Q: What does rev-vdW-DF2 give for the point defect Sb_{S} (site 1 of 2) in Pt₃S₂Se₄ (P3m1) (on 1 of 8 sublattice sites)?
A: The substitution energy is 0.2 eV.